Calculated properties

monoclinic HfO2 in P21/c, C on O's site next to La on Hf's site, on the O site with 4 Hf neighbours at a mean 2.20 Å, net spin 1 μB at charge -2 and 0 μB at charge -3, in a metastable form at charge -3; HISS (remark: the pair isn't bound at some charges; the host also self-traps holes; such values missed their lab check); emission width at 0 K (hole capture at charge -3) 0.50 eV